Computed values

## LuScO2 in R-3m, (11-20) slab, 5.2 Å film
PET-OMat-S (machine-learned potential) results
specific surface energy: 1.06 J/m^2